Computed values

Compound & Space group & Case & Functional & Remark & Result \\
\hline
TMS-functionalized SiO2(101) (α-cristobalite, 2.4 OTMS and 2.4 OH per nm²) & - & band of the rock of CH3 bonded to Si (the 2nd highest in wavenumber of 3 such; one mode per cell) at the reacting site before the step O-H* + HfCl4 → O-HfCl3* + HCl, 1.6 nm² supercell & PBEsol & not checked against measurements; one of several forms of this termination; less sure, as it couples to atoms that were held; rough, from few k-points & infrared intensity (per cell, summed over both in-plane directions) 0.9 km/mol \\
HfO2/SiO2/Si(110) & - & Hf atom (bonded to 7 O at 1.99 to 2.38 Å; 1.9 Å from the defect's centre; 5.1 Å into the amorphous HfO2 from the SiO2/HfO2 interface nearest the channel's lower face) at an O vacancy (charge +2; 4.8 Å into the amorphous HfO2 from the SiO2/HfO2 interface nearest the channel's upper face) in a stack & r2SCAN ΔSCF on HSE06 geometries & atoms' shifts narrowly missed their lab check; one small model of the interface; includes a wider rearrangement of the stack; without the defect, a final state kept from drawing electrons into an empty level; a final state kept from drawing electrons into an empty level; the frozen core made Hf's shifts 21% too large in test molecules & core-level Hf 4f binding-energy shift (relative to the same atom without the defect) 0.51 eV \\
Rh & Fm-3m & randomly placed Sn atoms on Rh sites, 2.9 per 100 lattice sites & PBEsol & - & density 12.6 g/cm³; volume change from the perfect crystal with as many sites (uncertain by 0.5 points or more) 1.2 % \\
substitutional Hf at the Mo site 2.3 Å below the Mo/Si-terminated (110) surface of tetragonal MoSi2 & - & - & r2SCAN+rVV10 on rescaled rev-vdW-DF2 geometries & the same calculation in rev-vdW-DF2 missed its lab check on pure metals & substitution energy (Hf taken from solid Hf, Mo returned to solid Mo) 1.02 eV; segregation energy (from the like site 4.6 Å deep, negative if this site is favored) -0.14 eV \\
β-Ga2O3 & C2/m & Li on Ga's site next to Sn on Ga's site, charge +1, spin 1, on the Ga site with 4 O at a mean 1.84 Å and the Ga site with 6 O at a mean 2.00 Å, about Cs symmetry, nucleus: Ga with 4 O at 1.82 to 1.86 Å, 3.31 Å from the atom with the most spin, mean of 2 alike & PBEsol on HSE06 geometries & the sign means little, as η is near 1 & quadrupole coupling eQVzz/h of ⁶⁹Ga 17.3 MHz \\
H-saturated Si(001)-(2×1) surface & - & reaction Ga(CH3)3(g) + H* → Ga(CH3)2* + CH4(g) (exchange with a surface group; the two bonds swap partners) at a surface Ge atom next to Ge, 2.36 nm² surface cell & r2SCAN+rVV10 & its k-points omit Γ, so the gap may be too wide & highest occupied level of the slab (before the step, relative to vacuum) -5.38 eV; lowest unoccupied level of the slab (before the step, relative to vacuum) -3.39 eV; highest occupied level of the slab (after the step, with any gaseous product gone, relative to vacuum) -5.20 eV \\
1L AgScP2S6 (CuInP2S6 prototype) & - & relaxed from a polar starting point, upward polarization & r2SCAN+rVV10 & not checked against measurements; it has no polar well & theoretical band gap 2.25 eV \\
I/Si(111), coverage 10.4 I nm⁻², adsorbed on the clean 2×2 adatom/rest-atom reconstruction & - & surface unit cell of 1.53 nm² & HSE06//r2SCAN+rVV10 & a rebuilt layer, which a real surface needn't reach; r2SCAN+rVV10 missed its lab check on level shifts & shift of the vacuum level from the unmodified surface (against the potential deep in the slab) 0.69 eV \\
the aqueous half-reaction [GeF(OH)3(H2O)] + 2 e⁻ ⇌ [GeOF(OH)]²⁻ + 2 H2O & - & - & ωB97M-V/C-PCM//B3LYP-D4 with no outer waters and a literature proton hydration energy & the same calculation in ωB97M-V/SMD missed its lab check & standard reduction potential vs SHE -1.26 V \\
Cu3Al & No. 59 & C at a vacancy of Cu near Cu on Al's site, cell chosen so that a < b & PBEsol + defect scattering theory & not checked against measurements; another form has nearly the same energy & residual resistivity in the dilute limit (averaged over directions) 12.8 μΩ cm per at.% \\
BP (F-43m) with Sn replacing 1.56% of the B atoms (6.7×10²⁰ cm⁻³) & - & neutral dopants on a regular lattice, r2SCAN cell of the dopant-free crystal, SOC off & TASK on r2SCAN geometries & not checked against measurements & shift of the valence band edge on doping (aligned at the host's cores) 0.014 eV; spectral weight kept by the valence band edge 97 %; share of the valence band edge on Sn 1.7 %; shift of the conduction band edge on doping (aligned at the host's cores) -0.070 eV; spectral weight kept by the conduction band edge 97 %; share of the conduction band edge on Sn 2.8 % \\
gaseous SbCl2(OSiMe3) & - & name: dichloro(trimethylsiloxo)antimony & binary-encounter-Bethe (BEB) theory on G0W0 levels//ωB97X-D3(BJ) & not checked against measurements & total electron-impact ionization cross section at 12 eV 0.578 Å²; total electron-impact ionization cross section at 15 eV 3.53 Å²; total electron-impact ionization cross section at 20 eV 9.76 Å²; total electron-impact ionization cross section at 30 eV 18.1 Å²; total electron-impact ionization cross section at 50 eV 24.5 Å²; total electron-impact ionization cross section at 70 eV 25.5 Å² \\
amorphous Ga-Zn oxide (Ga:Zn = 2:1) & - & Ga atom (with a share of the trapped electrons; neighbours O at 1.87, 1.91 and 1.91 Å; nearest metal Ga at 2.52 Å; 2.47 Å from the defect) at interstitial H (charge -1; as a hydroxyl; nearest metals Zn at 2.3 Å, Ga at 2.5 Å, Ga at 3.1 Å, Zn at 3.4 Å and Ga at 3.4 Å) & LAK ΔSCF on r2SCAN geometries & not checked against measurements; a learned potential made the glass; metals trap two of the electrons; without the cell's charged background, about 0.2 eV higher per unit of positive charge & core-level Ga 2p binding-energy shift (relative to its element's mean in the defect-free film) -0.64 eV \\
antipolar orthorhombic (Pbca) ZrO2 with C on 1.56% of the anion sites and compensating vacancies on 1.56% of the O sites & - & stress-free, Zr32CO62 cell & LDA & not checked against measurements & shortest edge of the pseudocubic cell 4.994 Å; middle edge of the pseudocubic cell 5.054 Å; longest edge of the pseudocubic cell 5.211 Å \\
SiO2 on the polar faces of 4H-SiC & - & C vacancy (charge 0; 3.8 Å into the 4H-SiC from the interface at the Si face (0001) of 4H-SiC; nearest its centre are Si at 1.8 Å, Si at 1.9 Å and Si at 1.9 Å) in a stack & PBEsol on HSE06 geometries & atoms' shifts narrowly missed their lab check; one small model of the interface & initial-state C 1s binding-energy shift caused by the defect (mean over 2 atoms 3.1 Å from the defect's centre, the higher in value of 2 sorts there) 0.17 eV; initial-state C 1s binding-energy shift caused by the defect (one atom 3.2 Å from the defect's centre) -0.06 eV; initial-state C 1s binding-energy shift caused by the defect (one atom 3.3 Å from the defect's centre, the lower in value of 2 sorts there) -0.18 eV; initial-state C 1s binding-energy shift caused by the defect (one atom 3.3 Å from the defect's centre, the higher in value of 2 sorts there) -0.06 eV; initial-state Si 2p binding-energy shift caused by the defect (one atom 3.5 Å from the defect's centre) 0.02 eV \\
Ti & No. 194 & Cl diffusing interstitially, fast-diffusion direction, which lies in the (001) plane, HCl/H2 atmosphere at 1 bar per gas, dilute-limit model excluding compound formation & PBEsol + harmonic transition-state theory on rescaled r2SCAN geometries and vibrations & not checked against measurements & log10 of the permeability in atoms/(m s) (100 °C) -0.6; log10 of the permeability in atoms/(m s) (400 °C) 7.2; log10 of the permeability in atoms/(m s) (800 °C) 11.0 \\